DFT results

Task: estimate the r2SCAN ΔSCF on r2SCAN+rVV10 geometries result for a C atom (bonded to 3 H and C) of intact adsorbed EtOH on bare a-Al2O3 surface (coverage 0.90 per nm²) (remark: one small patch, and a learned potential made the glass; at best metastable, as a reacted form is lower).
Answer: C 1s BE (vs. E_vac of the adsorbate-free surface, one-point calibration to experiment) 291.23 eV

Q: What does HSE06 ΔSCF on r2SCAN+rVV10 geometries give for a C atom (in C9H21O3Ti; bonded to 3 H and C; one of 6 alike) of the adsorbed product of the step O-H* + Ti(OiPr)4 → O-Ti(OiPr)3* + iPrOH on amorphous HfO2 with 6.7 OH per nm² (coverage 0.84 per nm²) (remark: its lab check passed, but had no case like this; one small patch, and a learned potential made the glass; the product may have lower forms)?
A: The C 1s BE (vs. E_vac of the adsorbate-free surface, one-point calibration to experiment) is 289.46 eV.